Computed values

According to r²SCAN, Na₂HgF₆ in No. 162 has a theoretical density of 4.71 g/cc, a formation energy ΔEcp relative to the most competing phases of 22 meV/atom and a cohesive energy of 2.79 eV atom⁻¹.

According to r²SCAN, SmAg6In in Fm-3m has a theoretical density of 9.69 g/cc, a formation energy ΔEcp relative to the most competing phases of 222 meV/atom and a DOS(EF) of 0.32 per eV per atom.

At the r²SCAN level, NiMn2O4 in Fdd2 shows a theoretical density of 5.24 g/cc and a cohesive energy of 4.98 eV atom⁻¹.

At the r²SCAN level, Mg₂RuAg in No. 225 shows a theoretical density of 6.70 g/cc, a cohesive energy of 3.16 eV atom⁻¹ and a DOS(EF) of 0.37 per eV per atom.

At the r2SCAN+rVV10 level, FeC₇Br₂ in No. 10 shows a theoretical density of 2.69 g/cc, a formation energy ΔEcp relative to the most competing phases of 50 meV/atom, a cohesive energy of 6.35 eV atom⁻¹ and a DOS(EF) of 0.07 per eV per atom.

According to r2SCAN+D4, LuTeF₇ in No. 67 has a theoretical density of 5.67 g/cc.

At the r²SCAN level, NbNiP in No. 62 shows a theoretical density of 7.86 g/cc, a formation energy ΔEcp relative to the most competing phases of -37 meV/atom, a cohesive energy of 5.74 eV atom⁻¹ and a DOS(EF) of 0.17 per eV per atom.

At the r²SCAN level, Nb₇Ni₆ in No. 166 shows a theoretical density of 8.95 g/cc, a formation energy ΔEcp relative to the most competing phases of -6 meV/atom, a cohesive energy of 5.82 eV atom⁻¹ and a DOS(EF) of 0.95 per eV per atom.

At the r²SCAN level, Ra₂PbTeO₆ in No. 148 shows a theoretical density of 8.74 g/cc, a formation energy ΔEcp relative to the most competing phases of -37 meV/atom and a cohesive energy of 4.56 eV atom⁻¹.

At the r²SCAN level, Li₂MgTiO₄ in No. 31 shows a theoretical density of 2.82 g/cc, a formation energy ΔEcp relative to the most competing phases of 53 meV/atom and a cohesive energy of 5.46 eV atom⁻¹.

At the r2SCAN+U level, ZnMnF₄ in No. 109 shows a theoretical density of 4.40 g/cc and a formation energy ΔEcp relative to the most competing phases of 6 meV/atom.

At the r²SCAN level, La₂Fe₁₇ in No. 166 shows a theoretical density of 7.45 g/cc, a formation energy ΔEcp relative to the most competing phases of 81 meV/atom, a cohesive energy of 4.51 eV atom⁻¹ and a DOS(EF) of 0.65 per eV per atom.

According to GGA-PBE, K2ReI6 in P21/c has a theoretical density of 4.45 g/cc, a formation energy ΔEcp relative to the most competing phases of 51 meV/atom and a cohesive energy of 2.59 eV atom⁻¹.

According to GGA-PBE, ErPdPb in No. 189 has a theoretical density of 11.73 g/cc, a formation energy ΔEcp relative to the most competing phases of -3 meV/atom and a DOS(EF) of 0.33 per eV per atom.

When SbSBr (Pnma) is measured, the density is 4.94 g/cm³ (298 K, X-ray). At the rev-vdW-DF2 level, SbSBr in No. 166 shows a theoretical density of 4.58 g/cc and a formation energy ΔEcp relative to the most competing phases of 69 meV/atom.

According to r²SCAN, Li₁₃Pd₃ in No. 83 has a theoretical density of 2.71 g/cc, a formation energy ΔEcp relative to the most competing phases of 9 meV/atom, a cohesive energy of 2.25 eV atom⁻¹ and a DOS(EF) of 0.29 per eV per atom.

At the GGA-PBE level, Si₄B₂O₁₁ in No. 119 shows a theoretical density of 1.21 g/cc, a formation energy ΔEcp relative to the most competing phases of 26 meV/atom and a cohesive energy of 6.47 eV atom⁻¹.

At the r²SCAN level, Na₂CrNbO₄ in No. 194 shows a theoretical density of 5.04 g/cc, a formation energy ΔEcp relative to the most competing phases of 0 meV/atom and a cohesive energy of 5.31 eV atom⁻¹.

According to GGA-PBE, Sc₂Te in No. 129 has a theoretical density of 5.25 g/cc, a formation energy ΔEcp relative to the most competing phases of 40 meV/atom, a cohesive energy of 4.33 eV atom⁻¹ and a DOS(EF) of 0.83 per eV per atom.

According to r²SCAN, BaCrRuH6 in Cc has a theoretical density of 4.79 g/cc, a formation energy ΔEcp relative to the most competing phases of 36 meV/atom and a cohesive energy of 3.19 eV atom⁻¹.

As measured, LiCoO2 (R-3m) has a density of 5010 kg/m³ (298 K). At the r²SCAN level, LiCoO2 in Pna21 shows a theoretical density of 3.80 g/cc, a formation energy ΔEcp relative to the most competing phases of 177 meV/atom and a cohesive energy of 4.57 eV atom⁻¹.

According to r²SCAN, Ca₂AuIn in No. 63 has a theoretical density of 6.07 g/cc, a formation energy ΔEcp relative to the most competing phases of 151 meV/atom, a cohesive energy of 3.06 eV atom⁻¹ and a DOS(EF) of 0.45 per eV per atom.

According to r2SCAN+rVV10, AuTe₂Br in No. 63 has a theoretical density of 7.77 g/cc, a cohesive energy of 2.80 eV atom⁻¹ and a DOS(EF) of 0.077 per eV per atom.

According to GGA-PBE, TaWB₂ in No. 62 has a theoretical density of 14.72 g/cc, a formation energy ΔEcp relative to the most competing phases of -10 meV/atom, a cohesive energy of 7.86 eV atom⁻¹ and a DOS(EF) of 0.35 per eV per atom.